Calculated properties

Ca2Ir4InGe3 (P-4m2) by DFT (r2SCAN) -> E_f -0.62 eV/atom
Au5Sn2Sb2 (C2/m) by r2SCAN+rVV10 -> small-sphere absorption in water over the 400–700 nm range 13 μm²/μm³, small-sphere absorption in water over the 700–1350 nm range 4.4 μm²/μm³
Sr4Au (I4/m) by DFT (r2SCAN) -> cell volume per atom 43.4 A^3/atom
ThAu2Hg (Fm-3m) by DFT (r2SCAN) -> density of states at the Fermi energy including spin-orbit interaction 0.49 per eV per atom